We ran rev-vdW-DF2 on a two-dimensional (2D) nanosheet of CuO₂Sn (Cm) (1-layer slab) and found that its work function is 4.65 eV.

We ran DFT (PBEsol) on a Cr3S4-type FeS₄Ti₂(0 0 1) slab (C2/m) (5.3 Å thick film) and found that its work function is 4.57 eV.

When a CoFe(11-20) slab (P-6m2) (7.4 Å thick film) is calculated with DFT (PBEsol) (remark: doubtful), the work function is 3.91 eV.

When a hexagonal close-packed Ru(10-10) slab (14.1 Å thick film) is calculated with RPBE, the work function is 4.35 eV. Experimentally, it has a work function of 4.6 eV (single crystal, (10-10) face, recommended from several methods).

When a two-dimensional (2D) nanosheet of 3R-NbS₂ (R3m) (number of layers: 5) is calculated with optB88-vdW, the work function is 6.36 eV.

When a LaPd₂Sb₂(1 0 0) slab (P4/nmm) (4.6 Å thick film) is calculated with DFT (PBE), the work function is 4.14 eV.

We ran DFT (PBE) on an ordered Hf₀.₈Zr₀.₂N(0 1 0) slab (Immm) (9.1 Å thick film) and found that its work function is 2.21 eV.

When the (110) surface of FePd3 (Pmmm) (4.5 Å film) is calculated with DFT (PBE), the work function is 4.98 eV.

When an ordered Hf₀.₅Zr₀.₅N(11-20) slab (P-6m2) (7.9 Å thick film) is calculated with r2SCAN meta-GGA, the work function is 3.97 eV.

We ran DFT (PBE) on a L10-ordered GaMn(1 1 0) slab (9.6 Å thick film) and found that its work function is 4.54 eV.

When neutral antisite Bi on the Te sublattice (Bi_Te) (site 4 of 4) in a sheet of Bi₂InS₂SbTe₄ (cell size N_atoms = 20) is calculated with DFT-LDA (remark: doubtful), the work function is 5.04 eV.

When a two-dimensional (2D) nanosheet of ordered Sn₀.₅Ge₀.₅Se₂ (P2/m) (number of layers: 2) is calculated with DFT-LDA (remark: doubtful), the work function is 5.85 eV.

When an AsBrCu₂(11-20) slab (P3m1) (3.5 Å thick film) is calculated with RPBE (remark: doubtful), the work function is 4.18 eV.

We ran DFT-LDA on a Pd₄Se(0 0 1) slab (P-42₁c) (11.3 Å thick film) and found that its work function is 5.12 eV.

We ran DFT (PBE) on a CNTi₂(10-10) slab (R-3m) (4.4 Å thick film) and found that its work function is 4.21 eV.

We ran r2SCAN meta-GGA on the (100) surface of RuRh (C2) (9.1 Å film) and found that its work function is 4.73 eV.